Calculated properties

1. Br-terminated Si(100)-(2×1) (one Br per dimer atom), one impact of a neutral 25 eV Br atom, incident along the normal, aimed at a point 0.1 Å from the highest Si atom, on a line that passes 0.77 Å from Br 2.1 Å above the top and 0.10 Å from Si at the top, slab at 0 K, depths below the host's highest atom, negative above it: r²SCAN molecular dynamics (remark: one trajectory, not a mean) depth z of the projectile 47.8 fs into the simulation -3.04 Å, depth z of the projectile 63.9 fs into the simulation -2.70 Å, depth z of the projectile 160.2 fs into the simulation -1.33 Å, depth z of the projectile 285.5 fs into the simulation -1.53 Å, depth z of the projectile 369.5 fs into the simulation -2.58 Å, depth z of the projectile 495.2 fs into the simulation -2.56 Å